Simulation summary

[r²SCAN] underdense amorphous InGaZnO₄ of density 4.75 g/cm³, Ga atom (bonded to 4 O at 1.83 to 1.87 Å) (the higher in coupling of 2 such), melt-quench model no. 5, without defects (remark: such values missed their lab check; a learned potential made the glass): quadrupole coupling C_Q of ⁷¹Ga = 7.7 MHz, field-gradient asymmetry η = 0.20